First-principles data

* a-In–Ga–Zn–O with cation ratio In:Ga:Zn = 1:1:4, Zn atom (bonded to 5 O; 3.84 Å from the defect) at an O vacancy (charge +2; the missing O was bonded to 1 Ga and 3 Zn; nearest metals Zn at 1.8 Å, Zn at 2.3 Å, Zn at 2.3 Å, Ga at 2.3 Å and Ga at 3.2 Å): r²SCAN (remark: such values missed their lab check; a learned potential made the glass; includes a lasting rearrangement of the glass) quadrupole coupling C_Q of ⁶⁷Zn 23.8 MHz, field-gradient asymmetry η 0.84
* a-InGaZnO4 (cooling rate 270 K/ps), Zn atom (bonded to 4 O; 3.95 Å from the defect) at an O vacancy holding one H (charge -1; as H on metal; the missing O was bonded to 2 In and 2 Ga; nearest metals Ga at 2.1 Å, In at 2.4 Å, Ga at 2.4 Å, In at 2.8 Å and In at 3.2 Å): HSE06 on r2SCAN geometries (remark: such values missed their lab check; a learned potential made the glass; it may ionize in a larger cell; metals trap two of the electrons, and in HSE06 such forms are almost never as stable as charge +1; includes a lasting rearrangement of the glass) quadrupole coupling C_Q of ⁶⁷Zn 7.4 MHz
* indium zinc oxide (amorphous, 1 In per 5 Zn), Zn atom (bonded to 4 O; 3.83 Å from the defect) at interstitial H (charge -1; as H on metal; nearest metals Zn at 1.6 Å, Zn at 1.7 Å, Zn at 2.7 Å, Zn at 2.7 Å and Zn at 2.8 Å): r²SCAN (remark: such values missed their lab check; a learned potential made the glass; usually not the lowest form at this charge) quadrupole coupling C_Q of ⁶⁷Zn 19.4 MHz, field-gradient asymmetry η 0.86
* a-In–Ga–Zn–O with cation ratio In:Ga:Zn = 3:1:2, Zn atom (bonded to 4 O; 2.33 Å from the defect) at interstitial H (charge -1; as a hydroxyl; nearest metals Zn at 2.3 Å, Zn at 2.5 Å, In at 2.6 Å, In at 2.6 Å and In at 2.9 Å): LAK on r2SCAN geometries (remark: such values missed their lab check; a learned potential made the glass; it may ionize in a larger cell; metals trap two of the electrons, and in HSE06 such forms are almost never as stable as charge +1) quadrupole coupling C_Q of ⁶⁷Zn 17.4 MHz
* amorphous In-Zn oxide (In:Zn = 1:1), Zn atom (bonded to 5 O; 3.85 Å from the defect) at an O vacancy holding one H (charge +1; as H on metal; the missing O was bonded to 1 In and 3 Zn; nearest metals Zn at 1.9 Å, In at 1.9 Å, Zn at 2.1 Å, Zn at 2.6 Å and Zn at 3.3 Å): r²SCAN (remark: such values missed their lab check; a learned potential made the glass) quadrupole coupling C_Q of ⁶⁷Zn -18.2 MHz, field-gradient asymmetry η 0.87
* a-In–Ga–Zn–O with cation ratio In:Ga:Zn = 1:1:2, Zn atom (bonded to 4 O at 1.89 to 2.05 Å), quenched structure 6, no defects: r2SCAN with semicore states (remark: such values missed their lab check; a learned potential made the glass) quadrupole coupling C_Q of ⁶⁷Zn -17.5 MHz
* indium zinc oxide (amorphous, 1 In per 3 Zn), Zn atom (bonded to 4 O; 3.47 Å from the defect) at interstitial H (charge -1; as H on metal; nearest metals Zn at 1.6 Å, Zn at 1.9 Å, In at 2.7 Å, Zn at 2.9 Å and Zn at 2.9 Å): LAK on r2SCAN geometries (remark: such values missed their lab check; a learned potential made the glass; usually not the lowest form at this charge; includes a lasting rearrangement of the glass) quadrupole coupling C_Q of ⁶⁷Zn 23.1 MHz
* amorphous In-Ga-Zn oxide (In:Ga:Zn = 2:1:1), Zn atom (neighbours O at 1.91, 2.02, 2.02 and 2.08 Å; nearest metal In at 3.10 Å; 2.41 Å from the defect) at interstitial H (charge +1; as a hydroxyl; nearest metals Zn at 2.4 Å, In at 2.6 Å, Zn at 2.6 Å, Ga at 2.7 Å and In at 2.8 Å): r²SCAN (remark: such values missed their lab check; a learned potential made the glass; includes a lasting rearrangement of the glass) quadrupole coupling C_Q of ⁶⁷Zn 21.7 MHz, field-gradient asymmetry η 0.54
* a-In–Ga–Zn–O with cation ratio In:Ga:Zn = 5:1:6, Zn atom (bonded to 4 O at 1.91 to 2.06 Å), quenched structure 3, no defects: LAK on r2SCAN geometries (remark: such values missed their lab check; a learned potential made the glass) quadrupole coupling C_Q of ⁶⁷Zn 33.5 MHz
* a-In–Ga–Zn–O with cation ratio In:Ga:Zn = 2:1:2, Zn atom (bonded to 4 O; 3.61 Å from the defect) at interstitial H (charge +1; as a hydroxyl; nearest metals Ga at 2.3 Å, Ga at 2.5 Å, Zn at 2.7 Å, Ga at 3.3 Å and In at 3.3 Å): LAK on r2SCAN geometries (remark: such values missed their lab check; a learned potential made the glass; includes a lasting rearrangement of the glass) quadrupole coupling C_Q of ⁶⁷Zn 17.9 MHz
* amorphous In-Ga-Zn oxide (In:Ga:Zn = 2:1:3), Zn atom (neighbours O at 1.89, 1.96 and 1.97 Å; H at 1.74 Å; nearest metal Zn at 2.96 Å; 1.74 Å from the defect) at an O vacancy holding one H (charge +1; as H on metal; the missing O was bonded to 2 In and 2 Zn; nearest metals In at 1.9 Å, Zn at 1.9 Å, In at 2.4 Å, Zn at 2.4 Å and Zn at 3.7 Å): LAK on r2SCAN geometries (remark: such values missed their lab check; a learned potential made the glass) quadrupole coupling C_Q of ⁶⁷Zn 24.6 MHz, field-gradient asymmetry η 0.73
* gallium zinc oxide (amorphous, 1 Ga per 2 Zn), Zn atom (bonded to 5 O at 1.98 to 2.30 Å), quenched structure 1, no defects: r²SCAN (remark: such values missed their lab check; a learned potential made the glass; the sign means little, as η is near 1) quadrupole coupling C_Q of ⁶⁷Zn -14.6 MHz, field-gradient asymmetry η 0.92
* a-In–Ga–Zn–O with cation ratio In:Ga:Zn = 1:3:6, Zn atom (bonded to 4 O; 3.28 Å from the defect) at an O vacancy holding one H (charge -1; as H on metal; the missing O was bonded to 2 Ga and 2 Zn; nearest metals Ga at 1.3 Å, Zn at 1.8 Å, Zn at 2.0 Å, Zn at 3.1 Å and Ga at 3.6 Å): HSE06 on r2SCAN geometries (remark: such values missed their lab check; a learned potential made the glass; metals trap two of the electrons, and in HSE06 such forms are almost never as stable as charge +1; includes a lasting rearrangement of the glass) quadrupole coupling C_Q of ⁶⁷Zn 10.7 MHz
* a-In–Ga–Zn–O with cation ratio In:Ga:Zn = 4:2:3, Zn atom (bonded to 4 O; to 5 O without the defect; 2.73 Å from the defect) at an O vacancy (charge 0; the missing O was bonded to 1 In, 1 Ga and 1 Zn; nearest metals In at 1.4 Å, Zn at 1.9 Å, Zn at 2.7 Å, Ga at 3.1 Å and In at 3.4 Å): r²SCAN (remark: such values missed their lab check; a learned potential made the glass) quadrupole coupling C_Q of ⁶⁷Zn 40.0 MHz, field-gradient asymmetry η 0.28